Calculated properties

Formula  Case  Functional  Remark  Net s spin on the atom (in its PAW sphere) [electrons]  Net p spin on the atom (in its PAW sphere) [electrons]  Net d spin on the atom (in its PAW sphere) [electrons]
a-InGaZnO₄ at a low density of 5.24 g/cm³  In atom (neighbours O at 2.14, 2.15, 2.20, 2.20, 2.35 and 2.59 Å; nearest metal Ga at 3.00 Å; 5.25 Å from the defect) at an O vacancy (charge +1; the missing O was bonded to 2 Ga and 1 Zn; nearest metals Ga at 1.7 Å, Ga at 1.8 Å, Zn at 3.3 Å, Ga at 3.9 Å and In at 3.9 Å)  LAK on r2SCAN geometries  a learned potential made the glass; this form is never the stable one in HSE06  0.001  0.001  0.001